Calculated properties

With HSE06 on r2SCAN geometries, we obtain for an In atom (bonded to 5 O and 1 H; to 6 O without the defect; 1.88 Å from the defect) at interstitial H (charge -1; as H on metal; nearest metals Ga at 1.7 Å, In at 1.9 Å, Zn at 2.7 Å, In at 3.1 Å and Zn at 3.2 Å) in a-InGaZnO (In:Ga:Zn = 1:1:2) (remark: such values missed their lab check, which had only other elements; a learned potential made the glass; usually not the lowest form at this charge) a ¹¹⁵In C_Q of -226 MHz.
Calculations on the aqueous cleavage of the B-O bond of B(OH)2-OSi(OH)3 (a cluster model of borosilicate glass) by NH2OH (by its O) (associative attack at 1 molar etchant, with 3 more water molecules included explicitly) with ωB97M-V/SMD//B3LYP-D4 (remark: this method missed its lab check) yield a gas-phase electronic term ΔE‡_gas of the Gibbs energy of activation at 25 °C of 9.5 kJ mol⁻¹, an implicit-solvent correction to the activation free energy at 25 °C of -25.4 kJ mol⁻¹, a zero-point vibrational energy (ZPVE) contribution to the Gibbs energy of activation at 25 °C of 7.1 kJ mol⁻¹, a thermal enthalpy term ΔH‡_therm of the Gibbs energy of activation at 25 °C of -3.5 kJ mol⁻¹ and an entropic contribution (−TΔS‡) to the Gibbs free energy of activation at 25 °C of 62.0 kJ mol⁻¹.
With RPBE, we obtain for O migration by the interstitial mechanism in NiSi2 (space group Fm-3m) (path: the lowest for long-range travel) (remark: not checked against measurements) a migration barrier of 0.83 eV, an activation volume for migration (positive when the barrier increases with pressure) of -2.5 Å3, a biaxial strain sensitivity of the activation energy for migration, (001) plane, tension positive, signed minimum over orientations of 1 meV/%, a biaxial strain sensitivity of the activation energy for migration, (001) plane, tension positive, signed maximum over orientations of 18 meV/%, a smallest signed change in migration barrier per unit tensile strain over all orientations, uniaxial stress along [100] of 0 meV/% and an upper limit over orientations of the slope of hopping barrier versus tensile strain, uniaxial loading along [100] of 10 meV/%.
Calculations on a pair of neutral Li and Mn atoms in vacuum (lowest state identified, atoms colliding head-on, vs. initial relative kinetic energy) with scalar-relativistic Hartree-Fock (remark: not checked against measurements) yield a minimum approach distance at an energy of 1000 eV of 0.259 angstrom and a minimum approach distance at an energy of 3000 eV of 0.147 angstrom.
Calculations on Al at the Si position in quartz (silica) (space group P3_221) (charge 0, spin 1/2, about C1 symmetry, nucleus: Si with 4 O at 1.60 to 1.62 Å, 3.99 Å from the atom with the most spin) with PBEsol on HSE06 geometries (remark: HSE06, which gave the structure, may spread the hole too far; the isotropic part lacks core polarization) yield a ²⁹Si isotropic hyperfine coupling constant of 9.02 MHz and a b(²⁹Si) (A∥ = a + 2b) of -0.59 MHz.
Calculations on an unsupported (001) nanosheet comprising 6 cationic layers of orthorhombic Pca21-Hf0.5Zr0.5O2 (polar axis: c, ordering: alternate Hf and Zr planes, adsorbates per 26 Å²: 1 OH⁻ on positive face, 1 H⁺ on negative face) with HSE06 on r2SCAN+rVV10 geometries (remark: not checked against measurements) yield a surface energy σ (mean of both faces, relative to the crystal and free H2O at 0 K) of 1.21 J m-2, an energy measured from the monoclinic (P21/c) bulk and a reservoir of free H2O at 0 K of 399.9 meV per cation and a ΔE_bulk of the parent phase relative to the m-phase (P21/c) of 67.1 meV per cation.
With r2SCAN-D4//ωB97X-D3(BJ), we obtain for gaseous CHF2 (name: difluoromethyl radical) (remark: this method's mean absolute error is over its lab check's limit) an electron affinity E(optimized neutral) − E(optimized anion) of 0.47 eV.
Calculations on the reaction SiHCl3(g) + H* → SiHCl2* + HCl(g) (exchange with a surface group; the two bonds swap partners) at a surface Ge atom next to Ge on hydrogen-covered silicon (001) 2×1 surface (periodic surface cell, 2.36 nm²) with transition-state theory on ωB97M-V//r2SCAN+rVV10 (remark: not checked against measurements) yield a log10(k/s⁻¹) from the adsorbed state at 800 °C of 3.7 and a log10(k/s⁻¹) from the adsorbed state at 1000 °C of 5.1.
With scalar-relativistic LDA, we obtain for an isolated pair of neutral Ca and La atoms (lowest electronic state found, head-on collision, by centre-of-mass energy) (remark: not checked against measurements) a minimum approach distance at an energy of 1000 eV of 0.605 angstrom and a minimum approach distance at an energy of 3000 eV of 0.4217 angstrom.
Calculations on the removal of one surface atom as SiF(g) on Si(111), with one H on each top Si atom, after replacing 2.6 H per nm² by F (1.15 nm² cell) with rev-vdW-DF2//r2SCAN+rVV10 (remark: not checked against measurements; an upper bound) yield a minimum removal energy over the sites sampled, any ligands coming from the surface of 5.66 eV.
Calculations on Al(N(CH3)2)2Br(ads) on Al3Ti(110) (Al termination) with r2SCAN+rVV10//rev-vdW-DF2 (remark: the same calculation in rev-vdW-DF2 missed its lab check) yield a binding energy to the surface (negative if bound) of -3.03 eV and a ΔE_form, energy zero set by solid Al and HBr, CH4, NH3 and H2 gases of -0.39 eV.
With CCSD(T)//PBE0-D3(BJ), we obtain for the gas-phase reaction Sb(NEt2)3 → SbH(NEt2)2 + EtN=CHMe (remark: not checked against measurements) a one-step enthalpic barrier at 298 K of 250.1 kJ mol⁻¹.
With harmonic transition-state theory on RPBE//rev-vdW-DF2, we obtain for *SiF3N(CH3)2 → *SiF2N(CH3)2 + *F on C54-TiSi2(111) (Si-terminated) (remark: the saddle is mainly another motion than the bond's breaking) a log10 of the site-normalized backward rate constant in s⁻¹ at unit coverages, 300 °C of 0.9 and a log10 of the reactive sticking coefficient at 300 °C of -17.8.
With B2GP-PLYP-D3(BJ)//ωB97X-D3(BJ), we obtain for dissociative electron attachment to gas-phase BF3(THF) yielding F and BF2(THF)⁻ as a loosely bound ion–neutral complex (thf: tetrahydrofuran) (remark: not checked against measurements) a thermochemical threshold at 0 K of 6.61 eV.
With ωB97M-V with measured sublimation enthalpies and rev-vdW-DF2's formation energy of the solid, we obtain for the reaction Mo((CH3)3CN)2(N(CH3)2)2(g) + 4 SiH3Cl(g) → MoSi2(s) + (CH3)3CNH2(g) + CH3C(CH2)CH3(g) + 2 CH3NCH2(g) + 2 SiCl2(g) + 5 H2(g) + NH3(g) (remark: this method missed its lab check) a reaction enthalpy at 298 K of 0.90 eV.
With RPBE//r2SCAN+rVV10, we obtain for the removal of one surface atom as CuH(g) on H-adsorbed Cu(100) (θ = 11.8 H/nm², initially adsorbate-free surface) (1.01 nm^2 surface supercell) (remark: not checked against measurements; an upper bound) a minimum removal energy over the sites sampled, any ligands coming from the surface of 2.79 eV.
With r2SCAN, we obtain for an In atom (bonded to 6 O; 2.72 Å from the defect) at interstitial H (charge -1; as a hydroxyl; nearest metals In at 2.6 Å, Zn at 2.6 Å, In at 2.7 Å, In at 2.8 Å and Zn at 2.9 Å) in a-InGaZnO (In:Ga:Zn = 10:1:1) (remark: not checked against measurements; a learned potential made the glass; it may ionize in a larger cell; metals trap two of the electrons, and in HSE06 such forms are almost never as stable as charge +1; without the cell's charged background, about 0.2 eV higher per unit of positive charge; with the core hole its sign may differ) an initial-state In 1s core-level shift (CLS) from the mean In binding energy in the defect-free film of 0.20 eV and an In 1s binding energy shift in the initial-state approximation, relative to the same atom without the defect of 0.10 eV.
With r2SCAN+rVV10, we obtain for sphalerite-structure AlN:(Ca,Zr) with 25 at.% Ca and 25 at.% Zr relative to all cations (zero external stress, random alloy modelled by one Al24Ca12Zr12N48 SQS) (remark: not checked against measurements) a unit-cell parameter a of 4.729 angstrom.
With r2SCAN, we obtain for an In atom (neighbours O at 2.18, 2.24 and 2.29 Å; H at 1.86 Å; nearest metal Zn at 2.68 Å; 1.86 Å from the defect) at an O vacancy holding one H (charge -1; as H on metal; the missing O was bonded to 2 In, 1 Ga and 1 Zn; nearest metals In at 2.0 Å, In at 2.2 Å, Ga at 2.2 Å, Zn at 2.3 Å and Ga at 3.5 Å) in a-InGaZnO (In:Ga:Zn = 1:3:2) (remark: such values missed their lab check, which had only other elements; a learned potential made the glass; metals trap two of the electrons, and in HSE06 such forms are almost never as stable as charge +1) a ¹¹⁵In C_Q of 197 MHz and an electric field gradient asymmetry parameter of 0.70.
With r2SCAN+rVV10 on rev-vdW-DF2 geometries, we obtain for an ordered monolayer of the phosphonic acid C6H7O3P (R-PO(OH)2 → RPO3H* + H*, R = phenyl, H* on a surface anion) on alpha-phase Al2O3 with a clean exposed (0001) plane (3.41 × 10¹⁴ molecules/cm², 2 per cell) (remark: not checked against measurements; protons moved, so the layer isn't quite the equation's product; includes a rearrangement of the surface) a per-molecule reaction energy ΔE_r (from the uncoated surface and gaseous reactant, ΔE_r < 0 favorable) of -4.15 eV.
With r2SCAN, we obtain for a Zn atom (bonded to 4 O; 2.62 Å from the defect) at interstitial H (charge +1; as a hydroxyl; nearest metals Ga at 2.4 Å, Zn at 2.5 Å, Zn at 2.6 Å, In at 2.9 Å and Zn at 2.9 Å) in non-crystalline InGaZnO4 formed by cooling at 270 kelvin per picosecond (remark: not checked against measurements; a learned potential made the glass; includes a lasting rearrangement of the glass; without the cell's charged background, about 0.2 eV higher per unit of positive charge; with the core hole its sign may differ) an initial-state Zn 1s core-level shift (CLS) from the mean Zn binding energy in the defect-free film of 0.23 eV and a Zn 1s binding energy shift in the initial-state approximation, relative to the same atom without the defect of 0.00 eV.
With ωB97M-V//ωB97X-D3(BJ), we obtain for the gas-phase dissociation CHF2OCH3⁺ → CHF2O + CH3⁺ (parent molecule: difluoromethyl methyl ether) (remark: not checked against measurements) a dissociation energy D_0 of 2.67 eV.
With PBEsol, we obtain for antisite disorder in TaSi2 (space group P6222) (long-range order parameter 0.50, where 1 is ordered and 0 random) (remark: the lattice partly rebuilt itself on relaxing; a cell changed shape, which a film might not allow) a g(E_F), electronic density of states per atom at the Fermi level of 0.41 states/(eV atom) and an excess energy per atom over the defect-free crystal of 0.384 eV per atom.
Calculations on Si at the Zr position in baddeleyite (zirconia) (μ_tot(q = 0) = 0 μB, μ_tot(q = -1) = 1 μB, q = 0 in a metastable atomic configuration) with r2SCAN (remark: the host also self-traps holes; such energies were too low in their lab check) yield a classical (Franck-Condon) emission energy for radiative hole capture at charge -1 of 1.89 eV.